Simulation summary

[r²SCAN] ruthenium (Ru) in P6_3/mmc, no. 194, stretched along [0001] with all other stress components relaxed to a constant 4 GPa hydrostatic pressure, stress and strain in excess of their hydrostatic values (remark: not checked against measurements; in r2SCAN an instability sets in before the peak): ideal tensile strength (ITS, first local maximum in true stress) = 56.1 GPa, engineering strain at the peak of the tensile stress–strain curve = 17.5 %
[PBEsol] perfect crystal of bcc Mo, pulled normal to (111) at 0 K with the lateral lattice held and no shear, in its smallest cell, which allows no slip (remark: not checked against measurements): theoretical tensile strength (peak normal stress) = 45.9 GPa
[RPBE] AlN in P63mc, wurtzite structure, in tension along [10-11], other stresses relaxed (remark: the same calculation in r2SCAN missed its lab check): ideal tensile strength (ITS, first local maximum in true stress) = 39.3 GPa
[HSE06 on r2SCAN geometries] calcium fluoride (CaF2) in Fm-3m, no. 225, C1 (fluorite) structure, fully relaxed tensile deformation in the [100] direction (remark: the same calculation in r2SCAN missed its lab check; in r2SCAN an instability sets in before the peak): theoretical tensile strength (estimated at the strain of the r2SCAN stress peak) = 40.5 GPa
[HSE06 on r2SCAN geometries] lithium tantalate (LiTaO3) in R3c, no. 161, LiNbO3 prototype, [10-1-1] tensile loading, all other stresses zero (remark: the same calculation in r2SCAN missed its lab check): theoretical tensile strength (estimated at the strain of the r2SCAN stress peak) = 9.43 GPa
[r²SCAN] SiO2 in P3121, α-quartz structure, in tension along [10-10], other stresses relaxed (remark: this method missed its lab check; another distortion may set in much earlier; the crystal gives way abruptly): ideal tensile strength (ITS, first local maximum in true stress) = 68.3 GPa
[PBEsol] Ge in Fd-3m, ordered alloy with Ti on 1 of 16 Ge sites, neutral Ge15Ti cell of symmetry F-43m, in tension along [111], other stresses relaxed (remark: not checked against measurements; earlier instabilities weren't tested): ideal tensile strength (ITS, first local maximum in true stress) = 11.7 GPa, engineering strain at the peak of the tensile stress–strain curve = 18.8 %, relative change in theoretical tensile strength σ_th vs. the pure host = -13.9 %
[r²SCAN] silicon nitride (Si3N4) in P6_3/m, no. 176, β-Si3N4 type, [0001] tension, other stress components relaxed (remark: this method missed its lab check): ideal tensile strength (ITS, first local maximum in true stress) = 58.8 GPa, σ_ideal/E = 0.110